{"formula": "TaWS3Se", "sg": "P3m1", "xc": "r2SCAN+D3(BJ)", "density of states within about 0.4 eV of the Fermi energy [states/eV per atom]": 0.322}
{"formula": "LaScSb", "sg": "I4/mmm", "xc": "PBE", "remark": "doubtful: it includes the strain energy of another functional's geometry", "enthalpy of formation [eV atom⁻¹]": -0.86}